Within PBEsol, orthorhombic Y2AlSi2 (100) (#71) (6.1 Å film) is found to have a density of electronic states g(E) within roughly 0.2 eV on either side of the Fermi level of 0.724 states/eV per atom.
Within PBE, δ′-Ti2N is found to have a density of electronic states g(E) within roughly 0.2 eV on either side of the Fermi level of 0.421 states/eV per atom.
The (001) surface of rock-salt TiN (Fm-3m) (6.3 Å film) was studied in PBE, where its density of electronic states g(E) within roughly 0.2 eV on either side of the Fermi level equals 0.404 states/eV per atom.
Within revPBE, face-centered cubic Pd (001) (11.7 Å film) is found to have a density of electronic states g(E) within roughly 0.2 eV on either side of the Fermi level of 2.171 states/eV per atom.
Within r²SCAN, orthorhombic Co3Pd (100) (#44) (6.4 Å film) is found to have a density of electronic states g(E) within roughly 0.2 eV on either side of the Fermi level of 0.850 states/eV per atom, a spin polarisation of the electronic states near the Fermi level of -68.87 % and a largest single-site spin moment (m_max) of 2.121 Bohr magnetons.
Within PBE+D3(BJ), a sheet of Ge2WCrTe6 (R3) (1 layer) (remark: doubtful) is found to have a density of electronic states g(E) within roughly 0.2 eV on either side of the Fermi level of 0.758 states/eV per atom and a spin polarisation of the electronic states near the Fermi level of -9.82 %.
Within r²SCAN, an isolated sheet of monoclinic VSnSe4 (#10) (2 layers) is found to have a density of electronic states g(E) within roughly 0.2 eV on either side of the Fermi level of 0.418 states/eV per atom and a spin polarisation of the electronic states near the Fermi level of 61.91 %.
tetragonal SrCu2As2 (101) (#139) (7.7 Å film) was studied in r²SCAN, where its density of electronic states g(E) within roughly 0.2 eV on either side of the Fermi level equals 0.338 states/eV per atom.
Within PBE, C54-TiSi2 (001) (4.3 Å film) is found to have a density of electronic states g(E) within roughly 0.2 eV on either side of the Fermi level of 0.791 states/eV per atom.
The (110) surface of CuSnP2 (I-42d) (5.9 Å film) was studied in LDA, where its density of electronic states g(E) within roughly 0.2 eV on either side of the Fermi level equals 0.472 states/eV per atom.
Within PBEsol, trigonal Si3GeSn2 (#156) is found to have a density of electronic states g(E) within roughly 0.2 eV on either side of the Fermi level of 0.234 states/eV per atom.
Within PBE, tetragonal Si3CGe2 (100) (#119) (7.3 Å film) is found to have a density of electronic states g(E) within roughly 0.2 eV on either side of the Fermi level of 0.250 states/eV per atom.
Within PBE, TiVW2N2 (Imm2) is found to have a density of electronic states g(E) within roughly 0.2 eV on either side of the Fermi level of 0.490 states/eV per atom.
Within PBEsol, trigonal Zr2NbN3 (#164) is found to have a density of electronic states g(E) within roughly 0.2 eV on either side of the Fermi level of 0.357 states/eV per atom.
Within PBE, tetragonal NbNiAl2 (#119) is found to have a density of electronic states g(E) within roughly 0.2 eV on either side of the Fermi level of 0.871 states/eV per atom and a ⟨vF⟩ of 2.972 10⁵ m/s.
A slab model of the (101) surface of NiFe (about 8 Å thick) was studied in WC, where its density of electronic states g(E) within roughly 0.2 eV on either side of the Fermi level equals 0.931 states/eV per atom, its spin polarisation of the electronic states near the Fermi level equals -61.85 % and its largest single-site spin moment (m_max) equals 2.779 Bohr magnetons.